DFT results

| Crystal | System | Theory | Remark | Result |
|---|---|---|---|---|
| an isolated pair of neutral Si and Ti atoms | lowest electronic state found, relative to the separate atoms | scalar-relativistic MP2 | not checked against measurements | interaction energy (0.45 Å apart) 921.7 eV; interaction energy (0.5 Å apart) 684.4 eV; interaction energy (0.6 Å apart) 408.8 eV; interaction energy (0.7 Å apart) 265.7 eV; interaction energy (0.8 Å apart) 176.1 eV; interaction energy (1 Å apart) 69.36 eV |
| isolated neutral O–Cu atom pair | zero of energy at infinitely separated atoms, lowest electronic state obtained | scalar-relativistic ωB97M-V | not checked against measurements | interaction energy (0.4 Å apart) 902.9 eV; interaction energy (0.45 Å apart) 626.0 eV; interaction energy (0.5 Å apart) 442.0 eV; interaction energy (0.6 Å apart) 233.8 eV; interaction energy (0.7 Å apart) 131.9 eV; interaction energy (0.8 Å apart) 77.11 eV |
| isolated neutral Cr–Ni atom pair | zero of energy at infinitely separated atoms, lowest electronic state obtained | scalar-relativistic Hartree-Fock | not checked against measurements | interaction energy (2 Å apart) 2.511 eV |
| isolated neutral H–Na atom pair | zero of energy at infinitely separated atoms, lowest electronic state obtained | scalar-relativistic CCSD(T) | not checked against measurements | interaction energy (0.6 Å apart) 20.86 eV; interaction energy (0.7 Å apart) 14.17 eV; interaction energy (0.8 Å apart) 9.749 eV; interaction energy (0.9 Å apart) 6.479 eV; interaction energy (1 Å apart) 3.995 eV; interaction energy (1.1 Å apart) 2.128 eV |